First-principles data

crystal  symmetry  case  theory  remark  largest shift of a host atom [Å]
CuMn2Ge2  Pmma  Cu_i^0, 30-atom cell  r²SCAN  -  0.319
Y6In2O  Fm-3m  O_i^0, 36-atom cell  r²SCAN  -  0.032
RbMg4Sb3  P4/mmm  Rb_i^0, 32-atom cell  r²SCAN  -  1.467
HgZn2SSe2  I-4m2  S_i^0, 30-atom cell  r²SCAN  -  1.039
RbKAuSb  Ama2  H_i^0, 32-atom cell  r²SCAN  -  0.268
PtZn3  Pm-3m  H_i^0, 32-atom cell  r²SCAN  -  0.074
RbKSn2Bi2  P3m1  Bi_i^0, 24-atom cell  r²SCAN  -  1.702
BaLaTe2  R3m  neutral Ba interstitial, 28-atom cell  r²SCAN  -  0.394
SnGe3S2Se2  Cm  Li_i^0, 32-atom cell  r2SCAN+rVV10  -  0.343
Rh4ZnGe2  P4/mmm  N_i^0, 28-atom cell  r²SCAN  -  0.423
MnAu5Cu  P4/mmm  C_i^0, 28-atom cell  r²SCAN  -  0.233
Sr2Au6AgZn  C2/m  Zn_i^0, 30-atom cell  r²SCAN  -  0.443
Y8Bi3SbTe4  R-3m  B_i^0, 32-atom cell  r²SCAN  -  0.428
MnFe2Co2Ni7  P-4m2  C_i^0, 48-atom cell  PBEsol  -  0.104
HfNiGe2  P4/nmm  Ge_i^0, 32-atom cell  r²SCAN  -  0.586
La2YLu3O9  P3m1  neutral Lu-on-La antisite (site 2 of 2), 60-atom cell  r²SCAN  doubtful: a reported test of magnetic order or of stability may not show what is said of it  0.744
GeSiC3  Cm  Si_Ge^0 (4-fold site), 30-atom cell  r²SCAN  -  0.182
Y3TiGa12  P4/mmm  Ga_i^0, 32-atom cell  r²SCAN  -  2.683
V2IrC  P63/mmc  O_i^0, 32-atom cell  r²SCAN  -  0.229
RuMn3S6  R-3  H_i^0, 30-atom cell  PBEsol  not the ground state  0.268
Ti3IrCo2  P4/mmm  C_i^0, 24-atom cell  PBEsol  -  0.352
Pb2Sn2SeTe3  R-3m  H_i^0, 32-atom cell  r²SCAN  -  0.411
HfNi2Si3  C2/m  C_i^0, 48-atom cell  r²SCAN  -  0.205
In6NP3As2  Cm  V_In^0 (site 1 of 6), 36-atom cell  r²SCAN  -  2.399
Ca2YAu3  Cmmm  Y_Ca^0, 24-atom cell  r²SCAN  -  0.108
TiMoAl4  I-4m2  V_Al^0 (next to 8 Al and 4 Ti), 48-atom cell  r²SCAN  doubtful: the cells may differ in a second way, such as a distortion that only some of them made, so their differences needn't come from the stated change  0.129
Zr4CoAg  P4/mmm  Co_i^0, 24-atom cell  r²SCAN  -  0.541
Cd6S2Se3Te  P3m1  neutral Se interstitial, 48-atom cell  r²SCAN  -  1.657
Ge3SiO8  C2  O_i^0, 24-atom cell  r²SCAN  -  0.666
MgCd3Zn2O6  Cm  H_i^0, 24-atom cell  r²SCAN  -  0.455
Sc3O  P6322  neutral C interstitial, 24-atom cell  r²SCAN  -  0.073
Y3Si4  Cmcm  neutral Ne interstitial, 28-atom cell  r²SCAN  -  0.172